Simulation summary

the transition state for the oxidative addition reaction Ni(PF₃)₃ + CH₃CH₂I → Ni(C₂H₅)I(PF₃)₃ in the gas phase (along the singlet reaction coordinate) was studied in ωB97X-D3(BJ), where its breaking C–I bond length equals 2.53 Å, its Mayer bond index of the breaking C···I bond equals 0.58, its forming Ni–C bond length equals 2.42 Å, its Mayer bond order of the incipient Ni···C bond equals 0.35, its forming Ni–I bond length equals 2.51 Å and its Mayer bond order of the incipient Ni···I bond equals 0.62.

the gas-phase oxidative addition Rh(EtCp) + CH3CH2I → Rh(C2H5)(EtCp)I was studied in ωB97X-D3(BJ), where its C···I distance for the cleaved bond in the product equals 3.30 Å, its Mayer's bond order for the ruptured carbon-iodine bond in the reaction product equals 0.00, its new Rh–C bond length in the product equals 2.03 Å, its Mayer bond order (MBO) of the newly formed Rh–C bond in the product equals 0.91, its new Rh–I bond length in the product equals 2.62 Å and its Mayer bond order (MBO) of the newly formed Rh–I bond in the product equals 0.85.

Within ωB97X-D3(BJ), the gas-phase oxidative addition NbCp(CO)3 + CH3CH2I → Nb(C2H5)CpI(CO)3 is found to have a C···I distance for the cleaved bond in the product of 3.38 Å, a Mayer's bond order for the ruptured carbon-iodine bond in the reaction product of 0.00, a new Nb–C bond length in the product of 2.37 Å, a Mayer bond order (MBO) of the newly formed Nb–C bond in the product of 0.92, a new Nb–I bond length in the product of 2.84 Å and a Mayer bond order (MBO) of the newly formed Nb–I bond in the product of 0.98.